rSCAN predicts that zincblende Si0.5Ge0.5 [F-43m] (ε_[110] = +1%, uniaxial) has a computed band-gap energy of 0.7 eV. Measurements on Si0.5Ge0.5 (alloy, amorphous) find an optical gap of 1.43 eV (film, hydrogenated a-Si,Ge:H, about 50 at.% Ge, magnetron sputtered, Tauc plot). r2SCAN+rVV10 predicts that MnSiO3 [R-3] (-0.8% (0001) biaxial strain) has a computed band-gap energy of 3.5 eV.